We ran DFT (r2SCAN) on Cl substituting for Ni at the coincidence interface of Si-terminated NiSi2(111) with Si-terminated 3C-SiC(111) (most stable site, one solute atom per 1.13 nm², matched at 9:13 surface cells, rotated by 13.9°, SiC strained by 2.9% and 2.9%) (remark: an idealized interface, with no sites tried inside the SiC) and found that its solute-to-nearest-Si distance for the Cl solute is 2.10 Å, its solute-to-nearest-C distance for the Cl solute is 2.88 Å, its q<sub>Bader</sub> of the Cl solute is -0.93 e, its Hirshfeld magnetic moment of the Cl solute is 0.00 μB and its atomic volume of the Cl solute (Voronoi) is 17.2 Å^3.
When Cl in place of Mo at the MoSi<sub>2</sub>(110) (tetragonal) / TaN(0001) (WC-type, N-terminated) coincidence interface (preferred site, area per solute 0.71 nm², surface cell ratio 4:9, relative rotation 0.1°, residual TaN strain 2.8% / 2.5%) is calculated with DFT (r2SCAN) (remark: an idealized interface, with no sites tried inside the TaN), the solute-to-nearest-Si distance for the Cl solute is 2.21 Å, the solute-to-nearest-Mo distance for the Cl solute is 2.35 Å, the solute-to-nearest-N distance for the Cl solute is 2.42 Å, the q<sub>Bader</sub> of the Cl solute is -0.72 e and the atomic volume of the Cl solute (Voronoi) is 15.4 Å^3.